TiN(111), with a full layer of O in the places of the next N, and H on one O in three, N atom (in C8H27MoN4; bonded to H, 2 C and Mo; donating 2 H bonds to O; one of 3 alike) of reacted Mo(NMe2)4 (turned into C8H27MoN4 (with H3 from the slab, on O)), coverage 1.08 per nm²; r2SCAN ΔSCF on r2SCAN+rVV10 geometries (remark: not checked against measurements; an idealized termination; other products may be lower; the hole is probably overscreened in this small cell); core-level N 1s binding-energy shift (relative to N bonded to 2 C and Mo in gaseous Mo(NMe2)4, after adding the adsorbate-free surface's work function) 0.76 eV; final-state (screening) part of the N 1s shift (relative to N bonded to 2 C and Mo in gaseous Mo(NMe2)4, after adding the adsorbate-free surface's work function) -0.94 eV
adsorbate-free Ir(111), N atom (bonded to 3 F, and to Ir of the surface) of intact adsorbed NF3, coverage 0.98 per nm²; r2SCAN ΔSCF on r2SCAN+rVV10 geometries (remark: not checked against measurements; at best metastable, as a reacted form is lower); core-level N 1s binding-energy shift (relative to N bonded to 3 F in gaseous NF3, after adding the adsorbate-free surface's work function) -3.57 eV; initial-state part of the N 1s shift (relative to N bonded to 3 F in gaseous NF3, after adding the adsorbate-free surface's work function) 1.92 eV; final-state (screening) part of the N 1s shift (relative to N bonded to 3 F in gaseous NF3, after adding the adsorbate-free surface's work function) -5.49 eV